Calculated properties

Compound & System & Method & Remark & Molecular adsorption energy (negative if bound) [eV] \\
\hline
HfO$_{2}$(-111) (monoclinic, chlorinated, terminal Cl 2.3/nm², bridging Cl 6.9/nm²) & tetrakis(tert-butoxo)hafnium adsorbed, supercell area of 1.31 nm² & r²SCAN+rVV10 & not checked against measurements; includes the strain of a crowded layer & -0.97 \\